Computed values

Crystal, Symmetry, System, Functional, Remark, Surface energy [J/m2], experimental value
tetragonal Ag2NiSn(100) slab, "P4/nmm, No. 129", 8.3 Å film, LDA (VWN), doubtful: it includes the strain energy of another functional's geometry, 1.2, -
cubic thorium (Th), "Fm-3m, No. 225", "(110) surface plane, 5.3 Å film", r²SCAN+SOC, doubtful: it includes the strain energy of another functional's geometry, 1.4, -
SnGeO4, P-421m, "(100) surface, 6.9 Å film", rigid-ion Morse (force field), -, 2.0, -
TiNbMo2, Imm2, "(010) surface, 6.6 Å film", LDA, -, 3.0, -
In2AlP2As, P3m1, "(11-20) surface, 4.1 Å film", PET-OMAD-S+D3(BJ) (machine-learned potential), -, 0.8, -
ZrFePdSi2, I-4m2, "(100) surface, 5.8 Å film", PBE, doubtful, 2.1, -
RuIrGe2, Pmn21, "(010) surface, 5.9 Å film", PBE, doubtful: it includes the strain energy of another functional's geometry, 2.1, -
wurtzite magnesium telluride(10-10) slab, -, 7.9 Å film, PET-OMat-S (machine-learned potential), -, 0.3, -
brookite titanium dioxide(010) slab, "Pbca, No. 61", 9.2 Å film, PBEsol, -, 1.0, "TiO2 (brookite, Pbca): mean surface energy = 1 J/m² (calorimetry)"
monoclinic GST (Ge2Sb2Te5), "Cm, No. 8", "(010) surface plane, 9.2 Å film", LDA, doubtful: it includes the strain energy of another functional's geometry, 0.3, -
MoRuN2, Pnnm, "(100) surface, 7.4 Å film", PBE, -, 1.0, -
hexagonal FeCo2(11-20) slab, "P-6m2, No. 187", 7.3 Å film, PET-OMat-S (machine-learned potential), -, 2.4, -
β-Si3N4, P63/m, "(0001) surface, 4.4 Å film", PET-OMat-S (machine-learned potential), -, 2.8, Si3N4 (phase not stated): mean surface energy = 1.8 J/m² (clean powder surface)
GaAl4As5, Imm2, "(100) surface, 8.0 Å film", PBE, doubtful: it includes the strain energy of another functional's geometry, 0.7, -
TiMnGa2, Pmmm, "(110) surface, 6.6 Å film", MACE-MPA-0 (machine-learned potential), -, 1.3, -
monoclinic magnesium metavanadate (MgV2O6), "C2/m, No. 12", "(010) surface plane, 6.9 Å film", PBE+U, doubtful: it includes the strain energy of another functional's geometry, 0.5, -
Au2InGa2, P63/mmc, "(0001) surface, 6.6 Å film", PET-OMAD-S (machine-learned potential), -, 0.7, -
hexagonal titanium aluminide (TiAl), "P-6m2, No. 187", "(11-20) surface plane, 7.1 Å film", PBEsol, -, 1.7, -
Ni2AsSb, P-6m2, "(11-20) surface, 5.6 Å film", r²SCAN, -, 1.1, -
hexagonal MnCo(11-20) slab, "P-6m2, No. 187", 4.9 Å film, MEAM (force field), -, 1.8, -
tetragonal In5As3Sb2(100) slab, "I-4m2, No. 119", 6.7 Å film, PBE+D4, doubtful: it includes the strain energy of another functional's geometry, 0.6, -
MnP-type nickel monosilicide(100) slab, "Pnma, No. 62", 5.1 Å film, PBEsol, doubtful: it includes the strain energy of another functional's geometry, 2.6, -
GeSe2, Fdd2, "(010) surface, 21.3 Å film", LDA, -, 0.4, -
roquesite (copper indium sulfide), -, "(110) surface plane, 5.9 Å film", PBEsol, doubtful: it includes the strain energy of another functional's geometry, 0.6, -